Q: What does r2SCAN, from the Fermi surface give for ThFe3Co2 (P6/mmm)?
A: The mean plasma energy ħω_p is 3.77 eV.

Q: What does r2SCAN, from the Fermi surface give for Fe3Co4Ga (Im-3m)?
A: The mean plasma energy ħω_p is 5.20 eV.

Task: estimate the r2SCAN, from the Fermi surface result for ScTi3Ni12 (Im-3m).
Answer: mean plasma energy ħω_p 2.89 eV

Q: What does r2SCAN, from the Fermi surface give for Ca2Ni9B (P6/mmm)?
A: The mean plasma energy ħω_p is 2.88 eV.